Calculated properties

[DFT-LDA] Sn2PbCdTe4 [Cmmm] (remark: doubtful: it includes the strain energy of another functional's geometry): mixing energy relative to Pb3CdTe4 and Sn3CdTe4 in the Cmmm structure = -5.924 meV/atom